compound	case	functional	remark	result
gaseous BHI	name: hydridoiodoboron	G0W0@ωB97X-D3(BJ)//ωB97X-D3(BJ)	not checked against measurements	EB of occupied level 7 (numbered from the HOMO, degenerate levels grouped) 16.2 eV; EB of occupied level 8 (numbered from the HOMO, degenerate levels grouped) 16.9 eV; EB of occupied level 9 (numbered from the HOMO, degenerate levels grouped) 22.1 eV
amorphous In-Ga oxide (In:Ga = 1:2)	O atom (neighbours Ga at 1.80 Å (which has 4 O), In at 2.07 Å (4 O), Ga at 2.21 Å (4 O); 2.54 Å from the defect) at an O vacancy holding two H (charge 0; as two H on metals; the missing O was bonded to 2 In and 1 Ga; nearest metals Ga at 1.9 Å, Ga at 2.7 Å, In at 2.9 Å, Ga at 3.2 Å and In at 3.3 Å)	HSE06 on r2SCAN geometries	such values missed their lab check; a learned potential made the glass	¹⁷O quadrupole coupling constant (C_Q) -4.65 MHz; quadrupolar asymmetry 0.81